- Rb2MgGeTe4 in C2/c, (100) slab: r²SCAN+rVV10 surface energy σ 0.31 J/m²
- SrOs3RhB4 in P-1, (100) slab: r2SCAN surface energy σ 2.04 J/m²
- Bi4Sc2In6Ga4O21 in Cm, (001) slab: r2SCAN surface energy σ 0.52 J/m²
- InGaSeS in P63mc, (0001) slab: r²SCAN+rVV10 surface energy σ 0.14 J/m²
- Zn7InCrSn3ON11 in Pmn21, (110) surface, no spin: r2SCAN (remark: may be polar) surface energy σ 1.43 J/m²
- Zn3SbTe2 in P3m1, (11-21) surface: r²SCAN+rVV10 surface energy σ 0.43 J/m²
- TaNbN3 in R-3, (10-14) slab: r2SCAN surface energy σ 1.61 J/m²
- AgC4N3 in Ima2, (010) slab: r²SCAN+rVV10 surface energy σ 0.16 J/m²
- Cu3GeSe4 in I-42m, (112) slab: r2SCAN surface energy σ 0.49 J/m²
- Co6Ni8CuGa in I4/mmm, (101) slab: r2SCAN surface energy σ 2.38 J/m²
- Nd3Th4N7 in R3, (02-21) slab: PBEsol surface energy σ 1.41 J/m²
- NaLiTe6 in P3m1, (11-20) surface: r²SCAN+rVV10 (remark: perhaps lowered by a distortion) surface energy σ 0.39 J/m²